First-principles data

Ru3Hf–amorphous Al2O3 interface by r2SCAN meta-GGA (remark: a learned potential made the glass; this method failed a lab check: effective work function on HfO₂) → EWF 4.368 eV
Cmc21 Rb2S3(010) on Pca21 HfO2(110) by r2SCAN+rVV10 with HSE06 band edges → VBM of the film relative to the substrate 1.68 eV, CBM of the film relative to the substrate -1.97 eV